Calculated properties

When Hf0.5Zr0.5O2 (polar orthorhombic Pca2₁) doped with Sc on 12.5% of the cation sublattice and charge-balanced by vacancies on 3.12% of O sites (no applied stress, random alloy modelled by one Hf14Zr14Sc4O62 SQS, single-domain, axis convention: 1 the longest axis, 3 parallel to P on the fluorite-referenced branch) is calculated with HSE06 (remark: not checked against measurements; functionals disagree widely), the 33 component of the piezoelectric stress tensor e is -0.46 C/m².

We ran r²SCAN + dilute-defect thermodynamics on interstitial ruthenium in Ru2Al3 (I4/mmm, tetragonal) (in an interstitial hole (non-split), lowest formation energy among the sites found) (remark: not checked against measurements; uses lower magnetic states in which it wasn't relaxed) and found that its apparent defect formation energy at 300 °C, stoichiometric composition is 6.39 eV, its apparent activation energy of defect formation at 300 °C for a 0.2 at.% Al excess is 7.50 eV and its apparent activation energy of defect formation at 300 °C for a 0.2 at.% Ru excess is 5.28 eV.

We ran r²SCAN with HSE06 band edges on iridium substituting for gallium in ZnInGaO4 (R3m, rhombohedral) (growth conditions chosen to minimise the dopant's formation energy, chemical potentials of 0 eV (Ir) and -3.27 eV (Ga) referenced to the elements) (remark: not checked against measurements) and found that its formation energy (charge +2, Fermi level at VBM) is -0.42 eV, its formation energy (charge +1, Fermi level at VBM) is 0.66 eV, its formation energy (charge 0, Fermi level at VBM) is 2.64 eV, its formation energy (charge -1, Fermi level at VBM) is 5.52 eV and its defect formation energy E^f for a mid-gap Fermi level is 2.17 eV.

We ran r²SCAN on r²SCAN+rVV10 geometries on a Si atom (bonded to 3 Cl and Si) of intact adsorbed Si2Cl6 on hydroxylated monoclinic HfO2 (-111) facet with 2.3 terminal OH and 2.3 μ-OH groups per nm² (adsorbed at an areal density of 0.76/nm²) (remark: partly dissociated, with a bond stretched by over 18%; at best metastable, as a reacted form is lower) and found that its ground-state Bader charge of Si is 1.98 e, its Bader charge on core-ionised Si, counting the hole's positive charge is 1.38 e and its adsorbate's uptake of Bader electrons in response to core ionisation (overstates the charge transfer) is 0.17.

We ran B2GP-PLYP-D3(BJ)//ωB97X-D3(BJ) on gaseous SiH3(iBu) (name: isobutylsilane) (remark: not checked against measurements) and found that its vertical IE is 10.51 eV and its adiabatic ionization energy is 9.49 eV.

We ran HSE06 on r²SCAN geometries on an H atom (neighbours Ga at 1.58 Å (which has 3 O), Zn at 2.05 Å (4 O); nearest O at 2.40 and 2.52 Å) at interstitial H (charge -1; as H on metal; nearest metals Ga at 1.6 Å, Zn at 2.1 Å, Ga at 2.7 Å, Ga at 3.1 Å and Ga at 3.2 Å) in a-In–Ga–Zn–O with cation ratio In:Ga:Zn = 1:2:1 (remark: such values missed their lab check, which had only other elements; a learned potential made the glass; usually not the lowest form at this charge; includes a lasting rearrangement of the glass) and found that its C_Q(²H) is 0.073 MHz and its electric field gradient asymmetry parameter is 0.21.

We ran r²SCAN on a freestanding [100]-oriented nanowire, 1.24 nm in diameter, of TaAs (I41md, tetragonal) (24 atoms per unit cell, composition Ta12As12) (remark: partly reconstructed from the ideal cut; magnetic here, unlike the bulk, perhaps spuriously) and found that its mean relative bond-length change Δd/d0 on relaxing the ideal bulk-truncated structure is 3.1 % and its maximum wire width measured from nucleus to nucleus is 12.9 angstrom.

When a Cl atom (in Cl2Si; bonded to Si, and to Ir of the surface) of reacted SiHCl3 (split into Cl2Si (on Ir), H (on Ir) and Cl (on Ir)) on bare Ir(111) surface (adsorbed at an areal density of 0.98/nm²) is calculated with r²SCAN ΔSCF on r²SCAN+rVV10 geometries (remark: its lab check passed, but had no case like this; other products may be lower), the Cl 2p3/2 XPS peak position on a Fermi-referenced binding-energy scale calibrated with one measured line is 198.87 eV.

We ran RPBE on r²SCAN geometries on dissolved Ag in TaN (P-6m2) (rich limits set by the pure elements or spontaneous vacancies, ignoring other compounds) (remark: the same calculation in r2SCAN missed its lab check; may not be converged with the cell's size; this route is in doubt) and found that its equilibrium activation energy Q for diffusion via N vacancies in the Ta-rich limit, measured from its lowest-energy site is 9.54 eV and its equilibrium activation energy for diffusion by the N vacancy mechanism, relative to its most stable site (N-rich limit) is 15.21 eV.

When the reaction Al* + 3 F* + 2 C2H6(g) → Al vacancy + AlF(C2H5)2(g) + 2 HF(g) at a top Al atom (originally bonded to 2 O and 2 F) on amorphous Al2O3 film surface carrying 7.2 fluorine atoms per nm² (1.11 nm² surface cell) is calculated with rev-vdW-DF2//r²SCAN+rVV10 (remark: r2SCAN+rVV10 missed its lab check on which materials etch; one patch of a glass that a learned potential made; the surface is metastable, as it has a lower form), the overall reaction energy per removed atom is 6.57 eV.

When the reaction SiH4(g) → SiH3* + H* (dissociative adsorption) at neighbouring atoms of two dimers in one row (bare Si and bare Si) on otherwise H-covered Si(001)-2×1 (2.36 nm² cell) is calculated with HSE06-D3(BJ)//r²SCAN+rVV10 (remark: r2SCAN+rVV10 missed its lab check on barriers; the saddle may be that of another motion), the energy barrier measured from the adsorbed state is 0.16 eV, the TS energy vs. separated reactants is -0.20 eV, the backward reaction barrier is 2.41 eV and the energetic span of the reaction path (largest rise from any state to a later one) is 0.16 eV.

We ran r²SCAN on HSE06 geometries on aluminum substituting for silicon in 4H-SiC (4H polytype, charge 0, spin 1/2, on the hexagonal site of Si, about C1 symmetry, nucleus: Si with 4 C at 1.86 to 1.90 Å, 1.86 Å from the atom with the most spin) (remark: the cell is far too small for this state; sensitive to the k-mesh) and found that its Voronoi spin population of the atom is 0.003 electrons.